When Ag2InAuSn2 (P-4m2, No. 115) is calculated with HSE06, the E_form is 0.07 eV/atom.
When TiTe2S (P21/m, No. 11) is calculated with HSE06+D3(BJ), the E_form is -0.85 eV/atom.
When ordered Sn0.5Ge0.25Si0.25 (Pmm2, No. 25) is calculated with optB88-vdW (remark: doubtful: it includes the strain energy of another functional's geometry), the E_form is 0.12 eV/atom.
We ran HSE06 on Ag4CaSb2 (R-3m, No. 166) (remark: doubtful: it includes the strain energy of another functional's geometry) and found that its E_form is -0.35 eV/atom.
We ran HSE06 on ordered TiSi0.5Ge1.5 (C2, No. 5) (remark: doubtful: it includes the strain energy of another functional's geometry) and found that its E_form is -0.45 eV/atom.
We ran PBEsol on Hf2C (P-31m, No. 162) and found that its E_form is -0.60 eV/atom.
We ran HSE06 on ZrNi2Si2 (I4/mmm, No. 139) and found that its E_form is -0.88 eV/atom.
We ran r2SCAN on spinel CdIn2O4 (Fd-3m) and found that its E_form is -1.70 eV/atom.
When TaNbSn (I4mm, No. 107) is calculated with PBEsol, the E_form is -0.13 eV/atom.
When Cd4HgSeTe4 (R3m, No. 160) is calculated with PBEsol, the E_form is -0.36 eV/atom.
We ran HSE06+D3(BJ) on ZrSn2S3Se3 (P3m1) (remark: doubtful: it includes the strain energy of another functional's geometry) and found that its E_form is -0.93 eV/atom.
When K6AgAuO2 (P-6m2, No. 187) is calculated with AM05, the E_form is -0.62 eV/atom.
When La4SiGeS2 (I-4m2, No. 119) is calculated with HSE06, the E_form is -1.65 eV/atom.
When Cu2AgNi3O6 (C2/m, No. 12) is calculated with PBEsol, the E_form is -0.54 eV/atom.
We ran HSE06 on CaAl2Cu4 (I4/mmm, No. 139) (remark: doubtful: it includes the strain energy of another functional's geometry) and found that its E_form is -0.24 eV/atom.
When Al3GaTe2SeS (Cm, No. 8) is calculated with HSE06+D3(BJ), the E_form is -0.60 eV/atom.